With r2SCAN, we obtain for Ag2AlTi2S6 (C2/m, #12) a magnetic moment of 0.00 μ_B/atom.